Computed values

formula; space group; system; method; remark; result
anation of [TiCl3(H2O)3]⁺ by Cl⁻ to yield [TiCl4(H2O)2] and H2O in aqueous medium; -; -; PBE0-D3(BJ)/SMD//B3LYP-D4 with 12 explicit outer waters; "the same calculation in ωB97M-V/SMD missed its lab check; the method's mean absolute error on like measurements is 2.2 log units"; common logarithm of the equilibrium binding constant at 25 °C -1.1
Al; Fm-3m, No. 225; Ru_Al-N_i pair, 108-site cell, 2.13 Å separation, no common host neighbours, N with 3 Al neighbours; RPBE on rescaled r2SCAN geometries; "not checked against measurements; takes r2SCAN's k-mesh correction, which is too large for this functional"; binding energy (positive for attraction) -0.735 eV